## bare cobalt(0001), reaction H2 → H* + H*, 0.84 nm² cell
optB88-vdW//r²SCAN+rVV10 results
remark: not checked against measurements
reaction energy to the adsorbed products, relative to the separated reactants: -0.89 eV

## extra Al atom in FSG dielectric (SiOF) (7% F), charge 0, mean over cells
r²SCAN results
remark: the glass is a bond-switching model
Q_Bader(Al) at the initial minimum of the migration path: 2.60 e
total magnetic moment in the initial state of migration: 1 Bohr magnetons
dNN(Al) in the initial state of migration: 1.68 angstrom
host strain energy at the start of the migration path: 12.22 eV

## aqueous-phase attack of the HF2⁻ ion that cleaves the Si–N bond of SiF3-NHSiH3 (a cluster representing silicon nitride), 3 further explicit waters, etchant at 1 mol/L, associative path
r²SCAN-D4/SMD//B3LYP-D4 results
remark: this method missed its lab check; in ωB97M-V/SMD it lies below a neighboring minimum, so is no barrier from that side
Gibbs free energy of the second transition state (H transfer) relative to the separated reactants at 25 °C: -21.9 kJ mol⁻¹

## amorphous Si3N4 film surface with NH2 and NH site densities of 4.3 and 4.3 nm⁻², respectively, reaction [C5H9O2]* + MoO2Cl2 → Cl* + [C5H9O2]MoO2Cl at a full inhibitor layer of pivalic acid (bound by tBuCOOH + NH2* → C5H9O2* + NH3; 3.4 per nm²), 1.16 nm² cell
r²SCAN+rVV10 results
remark: not checked against measurements; a higher saddle may lie on the way; an unconfirmed saddle; its edge-sharing tetrahedra may be unusually reactive; one patch of a glass that a learned potential made; the slab has a lower form
transition-state level, with the zero of energy at the separated reactants: 1.90 eV
barrier height measured from the adsorbed state: 2.24 eV

## a vacancy of N at the 180° domain wall on (10-10) in wurtzite AlN, the zigzag inversion boundary IDB*, charge +1, one defect per 93 Å² of wall
LDA on r²SCAN+rVV10 geometries results
remark: not checked against measurements; uncorrected for its images' field, which can attract the wall
binding energy of the defect to the domain wall, positive for attraction: 0.210 eV
unsigned energy difference of the defect between the two domains: 0.000 eV

## HfO2/SiO2 doped with La on (001)-oriented Si, O atom (bonded to 2 Si at 1.62 to 1.73 Å with an angle of 153°; 1.7 Å from the defect's centre; at the Si/SiO2 interface at the channel's upper face) at a Si dangling bond (backed by two Si and one O) (charge -1; 0.2 Å into the Si from the Si/SiO2 interface at the channel's upper face) in a stack
HSE06 ΔSCF results
remark: atoms' shifts narrowly missed their lab check; one small model of the interface
O 1s core-level shift (CLS) referenced to the mean binding energy within the a-SiO2 on the channel's upper side in the absence of the defect: -2.23 eV

## Br in place of one Al atom 4.7 Å below the Al-terminated θ-CuAl2(001) surface
BEEF-vdW on rescaled rev-vdW-DF2 geometries results
remark: the same calculation in rev-vdW-DF2 missed its lab check on pure metals
E_f(Br_Al) vs. HBr(g) − 0.5 H2(g) and solid Al: 2.12 eV

## the gas-phase dissociative electron attachment e⁻ + MoCl3(NH2) → MoCl2(NH2) + Cl⁻
PBE0-D3(BJ)//ωB97X-D3(BJ) results
remark: not checked against measurements
reaction threshold energy from thermochemistry at 0 K: -0.14 eV

## 4H-silicon carbide, substitutional Hg impurity at the Si site, on the hexagonal site of Si, net spin 2 μB at charge 0 and 1 μB at charge -1
HSE results
offset ΔQ of the potential energy curve minima for charge states 0 and -1: 1.17 amu^½ Å
peak atomic displacement for the 0/-1 charge-state pair: 0.07 angstrom

## bare ruthenium(0001), reaction HfCl4 → HfCl3* + Cl* at a full inhibitor layer of hexanethiol (bound by HexSH → C6H13S* + ½ H2; 5.7 per nm²), less one molecule per cell,, 1.57 nm² cell
r²SCAN+rVV10 results
remark: the inhibitors move aside, over an unknown barrier
qB(reacting Hf, TS) from Bader charge analysis: 2.16 e
qB(reacting Cl, TS) from Bader charge analysis: -0.54 e

## bare W(110), inhibitor layer of (3-aminopropyl)triethoxysilane (bound by APTES → SiC7H18NO2* + C2H5O*), 1.48 nm² cell
optB88-vdW//r²SCAN+rVV10 results
remark: r2SCAN+rVV10 missed its lab check on layers' densities and losses
incremental reaction energy per molecule from 0 to 0.7 molecules per nm²: -3.89 eV
incremental reaction energy per molecule from 0.7 to 1.3 molecules per nm²: -2.54 eV
incremental reaction energy per molecule from 1.3 to 2 molecules per nm²: 1.51 eV

## F-exchanged α-cristobalite SiO2(101) (initially 4.9 single silanols per nm², 3.7 OH per nm² replaced by F), reaction OH(surface) + HF(g) → F(surface) + H2O(g), 1.63 nm² cell
HSE06//r²SCAN+rVV10 results
remark: not checked against measurements
mean ΔE_rxn from zero up to this coverage: -0.37 eV
mean energy change of the reaction on going from 2.5 nm⁻² to this coverage: -0.36 eV

## F-43m GaAs with [S_As] = 1.4×10²¹ cm⁻³ (6.25% of As sites), periodic array of neutral dopants, at the undoped r2SCAN lattice, no spin-orbit coupling
LAK on r²SCAN geometries results
remark: not checked against measurements; the Fermi level is uncertain; the sampled k-points may miss some valleys
height of the Fermi level above the conduction band bottom: 0.801 eV

## clean NiSi(010) surface (indexed in Pnma with b as the shortest axis), Cl atom (in Cl3Ta; bonded to Ta) of reacted TaCl5 (split into Cl3Ta (on Ni and Si) and 2 × Cl (on Si)), coverage 0.89 per nm²
RPBE ΔSCF on r²SCAN+rVV10 geometries results
remark: not checked against measurements; the thin slab distorts; the surface is metastable, as it has a lower form; other products may be lower
Cl 2p3/2 BE shift (adsorbate-free surface's work function added, ref. average of the inequivalent Ta-bonded Cl atoms in TaCl5 gas): -2.53 eV

## BN in F-43m, Cl on N's site, charge +1, 1 unpaired electron, no free-carrier scattering, 1e20 defects/cm³
r²SCAN + T-matrix and Boltzmann transport results
remark: this method missed its lab check on dopants that give free carriers; leaves out scattering by the defect's spin or reorientation
phonon thermal conductivity at room temperature with the defect's mass mismatch but unchanged force constants: 490 W/mK

## polar Pca2_1 Hf0.5Zr0.5O2(111) slab between the W faces of two WN(0001) electrodes shorted together, 6 cation planes thick, ordered alloy, NiAs-type WN strained to fit the film, abrupt single-domain model, polarization counted from cubic fluorite, at the interface that the polarization points toward
r²SCAN+rVV10 results
remark: not checked against measurements
N_contacts/A for O(film)–W(electrode): 11.0 per nm²
shortest O(film)–W(electrode) distance: 2.04 angstrom
mean separation of film O and electrode W atoms in contact across the interface: 2.16 angstrom
N_contacts/A for Hf(film)–W(electrode): 15.5 per nm²
shortest Hf(film)–W(electrode) distance: 2.90 angstrom
mean separation of film Hf and electrode W atoms in contact across the interface: 3.27 angstrom

## PdSb2 in Pa-3, r2SCAN structure
LAK results
average Fermi velocity: 5.23 ×10⁵ m/s

## gas-phase reaction RuCp(allyl)(CO) → RuCp(CO) + allyl
a collision-limit estimate on PBE0-D3(BJ) results
remark: not checked against measurements
upper bound on log10(k∞/s⁻¹) at 200 °C: -17.7
upper bound on log10(k∞/s⁻¹) at 300 °C: -11.0
upper bound on log10(k∞/s⁻¹) at 400 °C: -6.3

## the reaction SiH2Cl2* → SiHCl2* + H* on Si-terminated C54-TiSi2(111) precovered with 10.3 Cl per nm², 1.36 nm² cell
optB88-vdW//rev-vdW-DF2 results
remark: not checked against measurements; the surface itself rearranges; the layer rearranges into a lower form than its reference; an adsorbed state may be short-lived; the layer rearranges into a higher form than its reference, and a lower one may exist; the layer has a lower arrangement that the search missed; may include a further rebuilding of the surface
reaction energy with each species adsorbed separately: -0.12 eV

## gallium zinc oxide (amorphous, 1 Ga per 1 Zn), Zn atom (neighbours O at 1.95, 2.00, 2.07 and 2.14 Å; nearest metal Ga at 2.98 Å; 4.01 Å from the defect) at an O vacancy (charge +1; the missing O was bonded to 2 Ga and 1 Zn; nearest metals Ga at 1.5 Å, Ga at 2.0 Å, Zn at 2.1 Å, Ga at 3.3 Å and Ga at 3.4 Å)
HSE06 on r²SCAN geometries results
remark: not checked against measurements; a learned potential made the glass; the isotropic part lacks core polarization; this form is never the stable one in HSE06
A_iso(⁶⁷Zn): 9.9 MHz
principal ⁶⁷Zn hyperfine coupling constant of smallest magnitude: 9.2 MHz
principal ⁶⁷Zn HFCC (middle in magnitude): 9.4 MHz
largest-magnitude principal value of the ⁶⁷Zn hyperfine tensor: 11.0 MHz

## vacant O site in amorphous In–Ga–Zn oxide (In:Ga:Zn = 5:1:3), 168-atom sample no. 1
HISS + transition-state theory with r²SCAN prefactors results
remark: a learned potential made the glass; not checked against measurements; a lower path may be missing
log10 of the defect diffusion coefficient in cm²/s for charge state +2 at 100 °C: -20.3
log10 of the defect diffusion coefficient in cm²/s for charge state +2 at 200 °C: -16.6
log10 of the defect diffusion coefficient in cm²/s for charge state +2 at 300 °C: -14.2
log10 of the defect diffusion coefficient in cm²/s for charge state +2 at 400 °C: -12.6

## pseudomorphic Au on Ir(100)
rev-vdW-DF2 results
remark: the same calculation in r2SCAN+rVV10 missed its lab check on wetting
wetting energy per atom for monolayer 1 (relative to unstrained bulk metal, negative if wetting is favorable): -0.51 eV
layer 2 addition energy per atom, relative to the equilibrium bulk metal: 0.00 eV
layer 3 addition energy per atom, relative to the equilibrium bulk metal: 0.04 eV
change in surface free energy from the first ML at 0 K, with the metal chemical potential set to the bulk metal: -1.10 J m-2
cohesive energy per atom of the first monolayer on the substrate, including film–substrate bonding, vs. free atoms (positive = bound): 3.88 eV
energy of the substrate-capped first monolayer relative to the uncapped overlayer, per film atom: 1.58 eV

## Re on Mo's site beside O on S's site in free-standing monolayer 2H-MoS2
HSE results
remark: such sites, shapes and spins missed their lab check
net spin polarization N_↑ − N_↓ in the +1 charge state: 0.0 Bohr magnetons
nearest-neighbor Re–O distance in charge state +1: 2.03 angstrom
net Bader charge of Re in the +1 charge state: 1.21 e
nearest-neighbor O–Re distance in charge state +1: 2.03 angstrom
net Bader charge of O in the +1 charge state: -1.06 e
net spin polarization N_↑ − N_↓ in the 0 charge state: 1 Bohr magnetons

## reaction of OH⁻ with the cyclic Si(OH)2O(SiH2O) cluster in water (strained SiO2 model, breaking the Si–O bond of Si(OH)2-O), 3 further explicit waters, etchant at 1 mol/L, an alternative to the lowest path found, associative path
ωB97M-V/SMD//B3LYP-D4 results
remark: this method missed its lab check
Gibbs free energy barrier at 25 °C (largest rise from the reactants or any preceding minimum): 40.8 kJ mol⁻¹

## N_O defect in a-In-Ga-O (In/Ga = 3/1), at an O site originally bonded to Ga at 1.84 Å, Ga at 1.88 Å, In at 2.18 Å
HSE results
remark: a learned potential made the glass; not checked against measurements, and a related check on crystals missed; one site in one model
O-vacancy filling reaction energy vs. ½N2 (q_empty = 0, q_filled = -1, EF at CBM, favorable below zero): 0.20 eV
O-vacancy filling reaction energy vs. ½N2 (q_empty = +2, q_filled = -1, EF at CBM, favorable below zero): 0.43 eV

## bond scission in SiBr2N(CH3)2* yielding SiBrN(CH3)2* + Br* on hexagonal MoSi2(10-11) terminated by Si atoms
harmonic transition-state theory on r²SCAN+rVV10//rev-vdW-DF2 results
remark: the same calculation in rev-vdW-DF2 missed its lab check on barriers; the surface itself rearranges
common logarithm of the rate constant of the back reaction in s⁻¹ per site, at 300 °C and unit coverages: 3.5

## association complex formed by PtF6 and Al(CH3)3 in the gas phase before they exchange ligands to yield Pt(CH3)F5 and Al(CH3)2F, triplet
ωB97M-V//ωB97X-D3(BJ) results
remark: not checked against measurements; strong spin-orbit coupling is left out
enthalpy relative to the separated reactants at 298 K: -479.0 kJ mol⁻¹

## interstitial F at the coincidence interface of Al-terminated θ-CuAl2(001) with TiN(001), one solute atom per 0.72 nm², matched at 1:4 surface cells, rotated by 0°, TiN strained by 0.3% and 0.3%
r²SCAN results
remark: not checked against measurements; an idealized interface, with no sites tried inside the TiN
energy to move a solute from an interstitial site in bulk CuAl2 to the CuAl2 fracture surface (negative if bound): -1.38 eV

## alpha-Al2O3 in R-3c, C on Al's site, charge +1, C3 symmetry, local vibrational mode: the 2nd highest of 2, mostly of atoms other than the defect's C
HSE06 at r²SCAN's lattice results
remark: its lab check passed, but had no case like this
harmonic vibrational wavenumber: 1074 cm^-1

## Ta2Si (ditantalum silicide) in I4/mcm, Si vacancy
RPBE + dilute-defect thermodynamics with r²SCAN vibrations results
remark: the same calculation in r2SCAN missed its lab check on diffusion in compounds
log10 of the equilibrium defect site fraction (per lattice site) at 400 °C, on-stoichiometry: -16.6
log10 of the equilibrium defect site fraction (per lattice site) at 400 °C, 0.2 at.% Si excess: -26.0
log10 of the equilibrium defect site fraction (per lattice site) at 400 °C, 0.2 at.% Ta excess: -3.4

## indium zinc oxide (amorphous, 1 In per 1 Zn), O atom (bonded to 1 In and 3 Zn; 3.05 Å from the defect) at an O vacancy holding one H (charge +1; as H on metal; the missing O was bonded to 3 In and 1 Zn; nearest metals Zn at 1.9 Å, In at 2.2 Å, In at 2.6 Å, In at 2.7 Å and Zn at 2.7 Å)
LAK on r²SCAN geometries results
remark: such values missed their lab check; a learned potential made the glass
¹⁷O quadrupolar coupling constant C_Q: 4.01 MHz

## SrCd in Pm-3m, r2SCAN structure
r²SCAN + spin-orbit coupling + Boltzmann transport with a constant relaxation time results
remark: the same calculation in r2SCAN missed its lab check on Hall coefficients for a constant mean free path
weak-field ordinary Hall coefficient at 295 K: 0.346 ×10⁻¹⁰ m³/C